DFT results

compound & case & method & remark & result \\
\hline
amorphous oxide with a metal composition of In:Ga:Zn = 1:4:1 & O atom (bonded to 2 In and 1 Ga; 3.40 Å from the defect) at an O vacancy holding one H (charge +1; as H on metal; the missing O was bonded to 2 Ga and 1 Zn; nearest metals Ga at 1.9 Å, Ga at 1.9 Å, Zn at 2.3 Å, Zn at 3.6 Å and Zn at 3.7 Å) & LAK on r2SCAN geometries & such values missed their lab check; a learned potential made the glass & ¹⁷O C_Q 4.75 MHz \\
Ga₂O₃ in the amorphous phase & O atom (bonded to 3 Ga; 2.65 Å from the defect) at an O vacancy (charge +2; the missing O was bonded to 3 Ga; nearest metals Ga at 1.8 Å, Ga at 2.1 Å, Ga at 2.4 Å, Ga at 2.8 Å and Ga at 3.3 Å) & HSE06 on r2SCAN geometries & such values missed their lab check; a learned potential made the glass; the structure isn't a minimum in HSE06; includes a lasting rearrangement of the glass & ¹⁷O C_Q 5.17 MHz \\
Ga-Zn-O in the amorphous phase (Ga:Zn at. ratio 1:2) & O atom (bonded to 1 Ga and 2 Zn at 1.81 to 1.91 Å), defect-free, quenched sample 5 & r²SCAN & such values missed their lab check; a learned potential made the glass & ¹⁷O C_Q 4.63 MHz; EFG asymmetry parameter η 0.17 \\
amorphous oxide with a metal composition of In:Ga:Zn = 2:3:1 & O atom (bonded to 1 In, 1 Ga and 1 Zn; 3.82 Å from the defect) at an O vacancy (charge 0; the missing O was bonded to 1 In and 2 Ga; nearest metals In at 1.6 Å, Ga at 1.8 Å, Ga at 2.1 Å, In at 2.9 Å and In at 3.6 Å) & HSE06 on r2SCAN geometries & such values missed their lab check; a learned potential made the glass & ¹⁷O C_Q 4.90 MHz \\
In-Zn-O in the amorphous phase (In:Zn at. ratio 5:1) & O atom (bonded to 2 In and 2 Zn; 2.85 Å from the defect) at interstitial H (charge -1; as H on metal; nearest metals In at 1.9 Å, In at 1.9 Å, In at 3.2 Å, In at 3.2 Å and In at 3.5 Å) & LAK on r2SCAN geometries & such values missed their lab check; a learned potential made the glass; usually not the lowest form at this charge; includes a lasting rearrangement of the glass & ¹⁷O C_Q 1.64 MHz \\
In-Ga-O in the amorphous phase (In:Ga at. ratio 2:1) & O atom (bonded to 3 In; to 2 In and 1 Ga without the defect; 3.33 Å from the defect) at an O vacancy holding two H (charge 0; as two H on metals; the missing O was bonded to 2 In and 2 Ga; nearest metals In at 1.9 Å, Ga at 2.1 Å, In at 2.1 Å, Ga at 2.9 Å and Ga at 3.4 Å) & r²SCAN & such values missed their lab check; a learned potential made the glass; includes a lasting rearrangement of the glass & ¹⁷O C_Q -2.82 MHz; EFG asymmetry parameter η 0.82 \\
amorphous oxide with a metal composition of In:Ga:Zn = 3:1:1 & O atom (bonded to 3 In and 1 Ga; 3.09 Å from the defect) at an O vacancy (charge +2; the missing O was bonded to 1 In, 1 Ga and 1 Zn; nearest metals In at 2.1 Å, Ga at 2.1 Å, Zn at 2.4 Å, In at 3.2 Å and Ga at 3.3 Å) & HSE06 on r2SCAN geometries & such values missed their lab check; a learned potential made the glass; the sign means little, as η is near 1 & ¹⁷O C_Q 3.41 MHz \\
amorphous oxide with a metal composition of In:Ga:Zn = 4:1:1 & O atom (neighbours Ga at 1.83 Å (which has 4 O), In at 2.05 Å (5 O), In at 2.14 Å (5 O); 2.46 Å from the defect) at an O vacancy holding one H (charge +1; as H on metal; the missing O was bonded to 2 In and 1 Ga; nearest metals Ga at 1.7 Å, In at 2.4 Å, In at 2.6 Å, In at 3.3 Å and In at 3.6 Å) & LAK on r2SCAN geometries & such values missed their lab check; a learned potential made the glass & ¹⁷O C_Q 4.38 MHz; EFG asymmetry parameter η 0.29 \\
In-Zn-O in the amorphous phase (In:Zn at. ratio 1:2) & O atom (bonded to 2 In and 2 Zn; 3.72 Å from the defect) at an O vacancy holding one H (charge +1; as H on metal; the missing O was bonded to 5 Zn; nearest metals Zn at 1.9 Å, Zn at 2.0 Å, Zn at 2.1 Å, Zn at 2.4 Å and Zn at 2.5 Å) & HSE06 on r2SCAN geometries & such values missed their lab check; a learned potential made the glass & ¹⁷O C_Q -2.30 MHz \\
amorphous oxide with a metal composition of In:Ga:Zn = 10:1:1 & O atom (bonded to 3 In; 3.33 Å from the defect) at interstitial H (charge -1; as a hydroxyl; nearest metals In at 2.4 Å, In at 2.7 Å, In at 2.8 Å, Ga at 2.9 Å and In at 3.4 Å) & HSE06 on r2SCAN geometries & such values missed their lab check; a learned potential made the glass; the structure isn't a minimum in HSE06; it may ionize in a larger cell; metals trap two of the electrons, and in HSE06 such forms are almost never as stable as charge +1; includes a lasting rearrangement of the glass & ¹⁷O C_Q 5.67 MHz \\
In-Zn-O in the amorphous phase (In:Zn at. ratio 1:3) & O atom (bonded to 2 In and 2 Zn; 1.93 Å from the defect) at an O vacancy (charge +2; the missing O was bonded to 3 In and 1 Zn; nearest metals In at 2.0 Å, Zn at 2.3 Å, In at 2.4 Å, In at 2.7 Å and In at 3.5 Å) & LAK on r2SCAN geometries & such values missed their lab check; a learned potential made the glass; includes a lasting rearrangement of the glass & ¹⁷O C_Q -1.98 MHz \\
amorphous oxide with a metal composition of In:Ga:Zn = 1:1:2 & O atom (bonded to 1 In, 1 Ga and 1 Zn; to 2 In, 1 Ga and 1 Zn without the defect; 2.58 Å from the defect) at an O vacancy (charge +2; the missing O was bonded to 1 Ga and 3 Zn; nearest metals Zn at 2.1 Å, Zn at 2.3 Å, Ga at 2.9 Å, Zn at 2.9 Å and Zn at 3.4 Å) & r²SCAN & such values missed their lab check; a learned potential made the glass & ¹⁷O C_Q 3.65 MHz; EFG asymmetry parameter η 0.53 \\
amorphous oxide with a metal composition of In:Ga:Zn = 3:2:1 & O atom (bonded to 2 In and 1 Ga; 3.67 Å from the defect) at interstitial H (charge -1; as H on metal; nearest metals In at 1.8 Å, Ga at 2.0 Å, Zn at 2.0 Å, Ga at 2.8 Å and Ga at 3.1 Å) & LAK on r2SCAN geometries & such values missed their lab check; a learned potential made the glass; usually not the lowest form at this charge & ¹⁷O C_Q 4.23 MHz \\
amorphous Ga-Zn oxide (Ga:Zn = 2:1) & O atom (bonded to 2 Ga and 1 Zn; 3.24 Å from the defect) at interstitial H (charge +1; as a hydroxyl; nearest metals Ga at 2.4 Å, Zn at 2.5 Å, Zn at 2.6 Å, Ga at 2.8 Å and Ga at 3.1 Å) & LAK on r2SCAN geometries & such values missed their lab check; a learned potential made the glass & ¹⁷O C_Q 4.67 MHz \\
In-Zn-O in the amorphous phase (In:Zn at. ratio 2:1) & O atom (bonded to 3 In at 2.12 to 2.18 Å), defect-free, quenched sample 5 & r²SCAN & such values missed their lab check; a learned potential made the glass & ¹⁷O C_Q 2.99 MHz; EFG asymmetry parameter η 0.30 \\
amorphous Ga-Zn oxide (Ga:Zn = 1:1) & O atom (bonded to 2 Ga and 1 Zn; 3.20 Å from the defect) at an O vacancy (charge +2; the missing O was bonded to 1 Ga and 3 Zn; nearest metals Ga at 2.1 Å, Zn at 2.2 Å, Zn at 2.3 Å, Zn at 2.4 Å and Zn at 3.7 Å) & HSE06 on r2SCAN geometries & such values missed their lab check; a learned potential made the glass & ¹⁷O C_Q 6.54 MHz \\